Simulation summary

formula, symmetry, system, method, remark, result
2H-TaS2, P63/mmc, +1.5% uniaxial strain along [1-100], r2SCAN+D3(BJ), -, "density of states within about 0.2 eV of the Fermi level 0.770 states/eV per atom; energy relative to the unstrained cell 2.438 meV/atom; uniaxial stress, positive in tension 2.776 GPa"
Ti₂GaGe₃, "Amm2, no. 38", +2.4% biaxial strain parallel to (001), AM05, -, "density of states within about 0.2 eV of the Fermi level 0.355 states/eV per atom; energy relative to the unstrained cell 15.79 meV/atom; mean in-plane stress, positive in tension 6.524 GPa"
Mo2P3, P-6m2, -, WC, -, density of states within about 0.2 eV of the Fermi level 0.221 states/eV per atom
TaMoSe₂Te₂, "P3m1, no. 156", +0.8% biaxial strain parallel to (0001), HSE06, -, density of states within about 0.2 eV of the Fermi level 0.381 states/eV per atom
KSmSe₂, "R3̄m, no. 166", -, WC, -, density of states within about 0.2 eV of the Fermi level 2.012 states/eV per atom; mean Fermi velocity 0.548 10⁵ m/s; spin polarisation near the Fermi level 99.95 %; largest spin moment on one atom 5.323 μB
LiGaTe₂, "R3̄m, no. 166", -, HSE06, -, density of states within about 0.2 eV of the Fermi level 0.174 states/eV per atom; mean Fermi velocity 4.531 10⁵ m/s; elastic constant C11 49.41 GPa; elastic constant C12 63.81 GPa; elastic constant C13 15.93 GPa; elastic constant C33 57.21 GPa
HfVW₂, "F4̄3m, no. 216", at the lattice parameters of NbVW₂, PBEsol, -, "density of states within about 0.2 eV of the Fermi level 1.122 states/eV per atom; mean Fermi velocity 5.162 10⁵ m/s; Drude plasma energy (mean over directions) 7.826 eV; resistivity times mean free path, ρλ (mean over directions) 4.893 10⁻¹⁶ Ω m²"
YbNi₄Zn, "F4̄3m, no. 216", at the lattice parameters of YbNi₄Au, PBEsol, doubtful, density of states within about 0.2 eV of the Fermi level 2.507 states/eV per atom; spin polarisation near the Fermi level -43.52 %